vdW-DF-C09 predicts that rutile HfO<sub>2</sub>(001) surface (19.4 Å film) has an electron affinity of 1.89 eV. Experiment gives HfO2 (phase not stated) an electron affinity of 2.7 eV.

vdW-DF-cx predicts that rock-salt NaF has an electron effective mass of 0.56 electron masses.

AM05 gives PtPdGe<sub>2</sub>(100) surface (space group Pmn2<sub>1</sub>) (5.5 Å film) (remark: doubtful: it includes the strain energy of another functional's geometry) a surface energy of 1.42 J/m².

GGA-PBEsol predicts that IrPtGe<sub>2</sub>(100) surface (space group Pmn2<sub>1</sub>) (7.4 Å film) has a density of states within about 0.2 eV of the Fermi level of 0.581 states/eV per atom.

GGA-PBEsol gives HfSn<sub>3</sub>Si<sub>2</sub>Ge<sub>2</sub>O<sub>16</sub> (space group Pmm2) a mean distance from Hf to its 6 nearest neighbours of 2.046 Å.

GGA-PBEsol gives WMoAl10 (space group P312) a formation energy of -0.20 eV per atom.

PBE+D3(BJ) predicts that MgCdZnS<sub>3</sub> (space group Cmc2<sub>1</sub>) has an electron effective mass of 0.20 electron masses.

PBE+D3(BJ) predicts that CuSe (space group P4/nmm) has a density of states within about 0.4 eV of the Fermi level of 0.668 states/eV per atom.

r2SCAN+D3(BJ)-ATM gives the V<sub>As</sub><sup>0</sup> defect (site 4 of 5) in In<sub>6</sub>PAs<sub>5</sub> (space group P3m1) (36-atom cell, from the pure elements) (remark: doubtful: it includes the strain energy of another functional's geometry) a formation energy of 3.00 eV.

HSE predicts that the Hf<sub>Si</sub><sup>0</sup> defect (site 2 of 2) in HfZrSi<sub>2</sub>O<sub>8</sub> (space group I-4) (24-atom cell) has a calculated widest gap near the Fermi level of 6.157 eV and a calculated gap between filled and empty levels of 6.157 eV.

PBE+D3(BJ) predicts that CdZnSSe(11-20) surface (space group R3m) (12.0 Å film) (remark: doubtful: it includes the strain energy of another functional's geometry) has a surface energy of 0.48 J/m².

GGA-PBEsol gives AgInSn(11-20) surface (space group P3m1) (8.4 Å film) a surface energy of 0.43 J/m².